- regular As-As bond + 2 F, near the Al2O3/In0.5Ga0.5As(001) interface, As-terminated, 1.2 Å into the In0.5Ga0.5As from its upper (001) interface with Al2O3, arsenic-terminated (interface 1): HSE (remark: one site in one model; one charge is only metastable; the passivant doesn't stay bonded at the defect; includes a wider rearrangement of the stack; this method missed its lab check) thermodynamic charge transition level ε(+2/+1) referenced to the In0.5Ga0.5As valence band maximum 0.53 eV
- SiO2(101) (α-cristobalite, single SiOH: 4.9 nm⁻²), N atom (in C9H16HfN2; bonded to 2 C and Hf; accepting an H bond from O) of the adsorbed product of the step O-Hf(C5H5)(NMe2)2* + H → O-Hf(C5H5)(NMe2)(NMeCH2)* + H2 (earlier: HfCp(NMe2)3 binds at O-H and loses NMe2 as HNMe2), adsorbed at an areal density of 0.61/nm²: HSE06 ΔSCF on r²SCAN+rVV10 geometries (remark: not checked against measurements; the product may have lower forms) core-level N 1s binding-energy shift relative to N bonded to 2 C and Hf in gaseous HfCp(NMe2)3, a mean over 3 such atoms 0.70 eV
- monoclinic BiSbTe3 (space group P2/m), gallium incorporated on the bismuth sublattice, chemically ordered alloy: DD-RSH-CAM (remark: a further charge may be stable; a charge may not be stable; a lower state may be missing; this method missed its lab check) lower limit of the stable charge states -2 e
- h-BN (space group P63/mmc), C on B's site next to a vacancy of N, at the measured lattice, charge -1, spin 1/2, about C1 symmetry, nucleus: C with 2 B at 1.55 to 1.71 Å and 1 N at 1.60 Å, part of the defect and with the most spin: r²SCAN on HSE06 geometries (remark: this charge is never the stable one; in a test radical the isotropic part was over 25% off the all-electron value) isotropic ¹³C hyperfine coupling constant 134 MHz, b(¹³C) (where A∥ = a + 2b) 60.7 MHz